First-principles data

monoclinic Ag1 S6 Tl3 U2 (space group C2/m, no. 12) / HSE06 / calculated Eg: 2.1 eV
SrAg3Sb2 (space group C2/m) / r2SCAN+rVV10 / calculated Eg: 0.0 eV